First-principles data

r2SCAN+SOC run on trigonal Hg7 S1 Se7 Zn1 (P3m1, no. 156) finished: formation energy = -0.33 eV per atom
DFT (PBEsol) run on trigonal Cd1 Na2 S1 Te1 (P3m1, no. 156) finished: Debye temperature Θ_D from the average sound velocity = 207.5 K